crystal, space group, functional, result
Ti3TaNi12, Im-3m, DFT-r2SCAN, theoretical E_g 0.00 eV
ordered Sn0.75Ge0.25O2, C2/c, "the study of doping limits (r2SCAN, against HSE06's band edges)", VBM-referenced Fermi energy at the hole-doping limit 1.23 eV; n-type Fermi-level pinning position below the conduction band edge -2.07 eV